Simulation summary

Task: estimate the DFT (r2SCAN) result for Hf2Zn (I4/mcm).
Answer: abs. cross section per particle volume (small sphere in water, 400–700 nm) 15 μm²/μm³ and abs. cross section per particle volume (small sphere in water, 700–1350 nm) 4.4 μm²/μm³

Q: What does r2SCAN+rVV10 give for CsLiAs (C2/m)?
A: The 5p orbital population per Cs atom (occupied states) is 5.9, the DOS-weighted average of E − E_VBM over occupied Cs 5p states is -10.06 eV, the 4s orbital population per As atom (occupied states) is 1.7, the DOS-weighted average of E − E_VBM over occupied As 4s states is -9.76 eV, the 4p orbital population per As atom (occupied states) is 4.4 and the DOS-weighted average of E − E_VBM over occupied As 4p states is -1.68 eV.

Q: What does DFT (r2SCAN) give for antiperovskite Fe3SnN?
A: The position of the reflectivity dip is 610 nm and the dip reflectivity R_dip is 50 %.

Task: estimate the hybrid DFT (HSE06) result for Cs4RbNaSb2 (P-6m2).
Answer: calculated Eg 0.62 eV

Task: estimate the r2SCAN+rVV10 shifted to the HSE06 gap result for RaThSb2 (R-3m).
Answer: long-wavelength refractive index 3.70, electronic contribution to the dielectric constant 13.7, n(589 nm) 3.35, Δn (long-wavelength limit) 0.203, optical anisotropy Δn (589 nm) 0.315 and direct absorption edge (α = 1 μm⁻¹) 0.86 eV

Task: estimate the DFT (r2SCAN) result for Mg2Zr2Ir3 (R-3m).
Answer: imaginary dielectric function ε2 (interband only) at 3 eV 10 and imaginary dielectric function ε2 (interband only) at 5 eV 10

Task: estimate the r2SCAN+rVV10 result for Mg2ZnCl6 (P-31m).
Answer: energy above the convex hull 9 meV per atom, cohesive energy per atom 3.42 eV per atom and crystallographic density Dx 2.78 g cm⁻³

Task: estimate the DFT (r2SCAN) result for NiPtP (P2_1/m).
Answer: N(EF) 0.42 per eV per atom